Formula, Space group, Case, Method, Result
Ir4Ba3Ge16, "Fmmm, #69", -, r2SCAN+rVV10, density of states within about 0.4 eV of the Fermi level 0.422 states/eV per atom
(100) AgCs3F4 surface, "Immm, #71", 4.0 Å film, HSE06 hybrid DFT, theoretical band gap 3.7 eV